WC run on cubic antiperovskite CMgNi3 finished: mean density of states in a window of roughly ±0.2 eV centred on EF = 0.893 states/eV per atom
SCAN run on AuCu3-type Tl3Y (remark: doubtful) finished: mean density of states in a window of roughly ±0.2 eV centred on EF = 0.472 states/eV per atom
SCAN run on AgCoO2 (silver cobalt oxide) [P4/mmm] (remark: not the ground state) finished: mean density of states in a window of roughly ±0.2 eV centred on EF = 0.372 states/eV per atom, mean Fermi velocity ⟨vF⟩ = 5.022 10⁵ m/s, spin polarisation of the electronic states near the Fermi level = -22.49 %, largest local magnetic moment (spin contribution) = 2.693 μB
LDA run on Au2CaSn2Zr [R3m] (remark: doubtful: the gap is so narrow that the bands may be crossed or inverted) finished: calculated band gap = 0.1 eV
PBE+D3(BJ) run on CdBeSSe [P3m1] (remark: doubtful: it includes the strain energy of another functional's geometry) finished: E_f = -0.6 eV/atom
PBEsol run on Li6BiSbO8 [P2] finished: average first-shell bond length around the Li site = 2.157 angstrom
PBE run on CoCl2 (cobalt chloride), two-dimensional structure, +3.6% biaxial strain in its plane finished: E_vac − E_CBM = 6.0 eV
PBE+D3(BJ) run on W2Zr2S3Se5 [P3m1] finished: calculated band gap = 0.0 eV
PBE+D3 run on Zn2SSe [P3m1], -4.5% biaxial strain in the (0001) plane finished: orientationally averaged effective hole mass (harmonic average) = 0.319 m_0
GFN1-xTB (tight binding) run on ordered GaP0.875As0.125 [Cm] finished: volume = 24 Å^3/atom
PBE run on ordered Ge0.125Si0.875C [P3m1], +1.5% uniaxial strain along [0001] finished: orientationally averaged effective hole mass (harmonic average) = 0.599 m_0, energy difference ΔE with respect to the unstrained lattice = 3.700 meV atom⁻¹, axial stress under uniaxial loading (tensile positive) = 7.410 GPa
LAK run on BaCaZr2O6 [P4/mmm], on the lattice of SrCaZr2O6 finished: conduction-band effective mass = 0.54 m_0
LDA run on NbS2Se2W [P3m1], +2.4% biaxial strain in the (0001) plane, other dimensions held finished: mean density of states in a window of roughly ±0.2 eV centred on EF = 0.481 states/eV per atom
LAK run on CoRh [R-3m] finished: mean density of states in a window of roughly ±0.2 eV centred on EF = 0.842 states/eV per atom, mean Fermi velocity ⟨vF⟩ = 4.814 10⁵ m/s, spin polarisation of the electronic states near the Fermi level = -58.73 %, largest local magnetic moment (spin contribution) = 2.200 μB
PBEsol run on BiTlSe2 [R-3m] finished: volume = 29 Å^3/atom
PBE run on BiHgMg [F-43m] finished: E_f = 0.0 eV/atom
PBE run on Fe6GaLu3Ni2 [P63/mmc] finished: volume = 15 Å^3/atom
AM05 run on Zn4S3Se [P3m1], +0.5% biaxial strain in the (0001) plane finished: volume = 21 Å^3/atom
PBE0@PBE run on Cs2O [R-3m], +1.5% shear strain between [0001] and [1-100] finished: calculated band gap = 2.5 eV [observed: Cs2O (R-3m): band gap 2.1 eV (n-type, approximate)]
PBE run on Ti3Fe3C [Fd-3m] finished: E_f = -0.4 eV/atom
r2SCAN run on MnCo3PbSn3 [R3] finished: magnetic moment = 0.7 μB per atom
PBEsol run on Co4Fe7Ni3 [P4mm], +1.5% shear strain between [110] and [001] finished: magnetic moment = 2.0 μB per atom
PBE+D3(BJ) run on ordered MoS1.5Se0.5 [R3m] finished: E_f = -0.9 eV/atom
r2SCAN run on PdSi4Ti3 [Pm], -2% biaxial strain in the (001) plane finished: volume = 15 Å^3/atom